Hf2Ti3MoSi4 (Pm) by vdW-DF-C09 (remark: doubtful: it includes the strain energy of another functional's geometry) -> enthalpy of mixing ΔH_mix from the P4/m end members Hf5MoSi4 and Ti5MoSi4 30.70 meV/atom